{"formula": "anti-ThCr2Si2-type BiLa2O2", "case": "neutral vacant oxygen site, periodic cell with 25 atoms", "xc": "SCAN+rVV10", "density of states within about 0.4 eV of the Fermi level [states/eV per atom]": 0.282}
{"formula": "Cd3Zn6Se3AsTe5", "sg": "Cm", "case": "middle pair", "xc": "PBEsol+D3(BJ)", "remark": "doubtful: it includes the strain energy of another functional's geometry", "interaction energy of the pair (negative for attraction) [eV]": -0.015}
{"formula": "MgCu2O3", "sg": "Pmmn", "case": "N substituting for O (4-fold site), 1 in 24", "xc": "DFT-PBEsol", "density of states within about 0.4 eV of the Fermi level [states/eV per atom]": 0.331}
{"formula": "W3TaS5Se3", "sg": "No. 6", "case": "neutral vacant tungsten site (next to 2 S and 4 Se), periodic cell with 24 atoms", "xc": "r2SCAN+D3(BJ)", "remark": "doubtful: the average over energy may be far from the value at the Fermi level itself, and can even change the other way", "density of states within about 0.4 eV of the Fermi level [states/eV per atom]": 0.115}
{"formula": "1T-ZrTe2", "sg": "No. 164", "case": "tantalum atom occupying a zirconium lattice site, 1 of 9 replaced", "xc": "r2SCAN+rVV10", "remark": "doubtful: it includes the strain energy of another functional's geometry", "substitution energy [eV]": 2.24}
{"formula": "Zn3Al2Si3N8", "sg": "Pm", "case": "C substituting for N (site 7 of 8), 12.5% C", "xc": "DFT-HSE06", "density of states within about 0.4 eV of the Fermi level [states/eV per atom]": 0.094}
{"formula": "SnLu2GeO7", "sg": "No. 74", "xc": "MACE-MPA-0 (machine-learned potential)", "bulk modulus [GPa]": 204}
{"formula": "CuSrLiF6", "sg": "No. 149", "case": "oxygen atom occupying a fluorine lattice site, 1 of 18 replaced", "xc": "DFT-PBEsol", "calculated widest gap near the Fermi level [eV]": 4.405, "calculated gap between filled and empty levels [eV]": 0.615}
{"formula": "CuNiCo(1 1 0) surface", "sg": "No. 99", "case": "6.9 Å slab", "xc": "DFT-HSE06", "work function [eV]": 4.22}
{"formula": "CdNaK2F6", "sg": "No. 87", "case": "mercury atom occupying a cadmium lattice site, 1 of 4 replaced", "xc": "DFT-HSE06", "remark": "doubtful: it includes the strain energy of another functional's geometry", "substitution energy [eV]": 1.41}
{"formula": "Rh2CdO4", "sg": "No. 141", "case": "platinum atom occupying a rhodium lattice site, 1 of 8 replaced", "xc": "DFT-HSE06", "remark": "doubtful: it includes the strain energy of another functional's geometry", "substitution energy [eV]": 2.87}
{"formula": "Hg4PbSe5", "sg": "No. 44", "xc": "DFT-HSE06", "volume [Å³ per atom]": 31.4}
{"formula": "ordered Hf0.5Zr0.5S2", "sg": "No. 15", "case": "2D sheet, number of layers: 2", "xc": "r2SCAN+D3(BJ)+SOC", "electron affinity [eV]": 5.22}
{"formula": "Ag6Sr2Ba", "sg": "No. 191", "case": "zinc atom occupying a silver lattice site, 1 of 18 replaced", "xc": "DFT-PBEsol", "density of states within about 0.4 eV of the Fermi level [states/eV per atom]": 0.426}
{"formula": "Cu4WNb3Ti4", "sg": "No. 107", "xc": "DFT-PBEsol", "energy of formation [eV per atom]": -0.10}
{"formula": "CdTlRbSe2", "sg": "No. 12", "case": "chlorine atom occupying a selenium lattice site (3-fold site), 1 of 12 replaced", "xc": "DFT-r2SCAN", "substitution energy [eV]": 0.11}
{"formula": "SnO2(0 0 1) surface", "sg": "No. 227", "case": "6.7 Å slab", "xc": "DFT-r2SCAN", "electron affinity [eV]": 4.88, "expt.": "SnO2 (P42/mnm): electron affinity = 4.3 eV"}
{"formula": "Ga4Au3La2Mg", "sg": "No. 115", "case": "neutral vacant gallium site (site 3 of 3), 30-atom cell, μ_i = μ_i(pure element)", "xc": "r2SCAN+SOC", "remark": "doubtful: it includes the strain energy of another functional's geometry", "defect formation energy [eV]": 1.44}
{"formula": "Ga2AlLi3O6", "sg": "No. 8", "xc": "DFT-r2SCAN", "remark": "doubtful", "hole mass (harmonic mean over directions) [m_e]": 1.514}
{"formula": "BaRh3Ge2", "sg": "P6/mmm", "xc": "DFT-PBEsol", "volume [Å³ per atom]": 17.8}
{"formula": "In2Hf", "case": "thin (010)-oriented layer, about 14 Å thick, with cadmium in place of the outermost indium", "xc": "HISS", "work function [eV]": 4.22}
{"formula": "GaCsP", "sg": "No. 71", "case": "neutral interstitial hydrogen atom, periodic cell with 30 atoms", "xc": "DFT-PBEsol", "density of states within about 0.4 eV of the Fermi level [states/eV per atom]": 0.190}
{"formula": "CsRb3Ba4As2Sb2", "sg": "I4mm", "xc": "PET-OMat-S (machine-learned potential)", "remark": "doubtful: a reported test of magnetic order or of stability may not show what is said of it", "energy of mixing from Cs2Ba2AsSb and Rb2Ba2AsSb in the P4mm structure [meV/atom]": 1.224}
{"formula": "TaMoS3Se", "sg": "P3m1", "case": "Bi substituting for Se (next to 3 Ta), 1 in 6", "xc": "rVV10", "density of states within about 0.4 eV of the Fermi level [states/eV per atom]": 0.366}